{"compound": "orthorhombic SrSnO3", "space_group": "No. 62", "method": "the study of doping limits (r2SCAN, against HSE06's band edges)", "p-type doping limit above the VBM [eV]": 0.83, "n-type dopability limit below the conduction-band minimum (CBM) [eV]": -1.04}